| Crystal | Symmetry | System | Functional | ε⊥ (normal to the (0001) plane) [%] |
|---|---|---|---|---|
| anti-CdCl2-type dicesium oxide | - | (0001) plane strained biaxially by -0.75% | GGA-PBEsol | 0.543 |
| SnHf3O8 | P3m1 | +0.8% biaxial strain in the (0001) plane | LDA | -1.118 |
| rhombohedral SrSn2As2 | #166 | (0001) plane strained biaxially by +0.8% | GGA-PBEsol | -0.744 |
| hcp cobalt metal | #194 | (0001) plane strained biaxially by +1.2% | GGA-PBEsol | -0.658 |
| hexagonal Ta5MoN6 | #187 | (0001) plane strained biaxially by -1.2% | r²SCAN | 0.525 |
| trigonal W2Mo | #164 | (0001) plane strained biaxially by -0.75% | GGA-PBEsol | 0.667 |
| trigonal GaAlNAs | #156 | (0001) plane strained biaxially by -1% | r²SCAN | 0.481 |
| trigonal BaAlSiH | #156 | (0001) plane strained biaxially by -0.8% | GGA-PBEsol | 0.685 |
| trigonal ordered WS1.25Se0.75 | #156 | (0001) plane strained biaxially by -2% | PBE+D3(BJ) | 0.701 |
| hexagonal Zn4InScO7 | #194 | (0001) plane strained biaxially by +2% | r²SCAN | -1.603 |
| rhombohedral Mg2GeSiO6 | #146 | (0001) plane strained biaxially by +2% | GGA-PBEsol | -0.983 |
| YTiZr2 | P3m1 | -1% biaxial strain in the (0001) plane | GGA-PBE | 0.780 |
| rhombohedral YSc3Al3N7 | #160 | (0001) plane strained biaxially by +2.4% | GGA-PBEsol | -0.952 |
| GeSi6 | R3m | +2% biaxial strain in the (0001) plane | GGA-PBEsol | -0.854 |
| hexagonal TiMo3S8 | #187 | (0001) plane strained biaxially by -1% | r2SCAN+D3(BJ) | 0.380 |
| trigonal ordered SbTe0.5Se0.5 | #156 | (0001) plane strained biaxially by +1% | PBE+D3(BJ) | -1.139 |
| trigonal Ga6TeS2Se3 | #150 | (0001) plane strained biaxially by -1.2% | PBE+D3(BJ) | 0.745 |
| rhombohedral magnesium diiodide | #166 | (0001) plane strained biaxially by -1.6% | PBE+D3(BJ) | 0.850 |
| trigonal W3MoSe4Te4 | #156 | (0001) plane strained biaxially by -3% | rev-vdW-DF2 | 1.497 |
| hexagonal ordered W0.25Mo0.75N | #186 | (0001) plane strained biaxially by +2% | r²SCAN | -1.301 |
| rhombohedral Hf5CN4 | #166 | (0001) plane strained biaxially by +1.5% | GGA-PBE | -1.081 |
| hexagonal lanthanum trichloride | #176 | (0001) plane strained biaxially by -0.8% | GGA-PBEsol | 0.676 |
| rhombohedral bismuth iron oxide | - | (0001) plane strained biaxially by -1.2% | GGA-PBEsol | 1.107 |
| trigonal ScGe2SbTe5 | #156 | (0001) plane strained biaxially by +3% | rev-vdW-DF2 | -2.480 |